compound, theory, remark, E_form [eV atom⁻¹]
melt-quenched amorphous Ge0.4As0.2S0.4, r2SCAN+D3, a learned potential made the glass, -0.105